Simulation summary

[PBEsol+D3(BJ)] trigonal Zn₂CdSnO₄ (P3m1): DOS within ~0.2 eV of EF = 0.083 states/eV per atom
[r²SCAN+SOC] tetragonal GaRh₆Mo (P4/mmm), +1.2% uniaxial deformation along [100]: calculated band-gap energy = 0.00 eV